Calculated properties

compound  space group  system  functional  result
Cd$_{3}$HgTe$_{4}$  #38  -  r2SCAN  lattice parameter a 4.658 Å; cell parameter along the b axis 9.283 Å; cell parameter along the c axis 13.07 Å
Ni6SiSb  P4/mmm  Bi substituting for Si, 1 in 4  r2SCAN  lattice parameter a 3.632 Å; cell parameter along the c axis 7.214 Å; average distance from the impurity site to the 12 nearest atoms 2.620 Å; ΔV/V (per-atom volumes) 3.561 %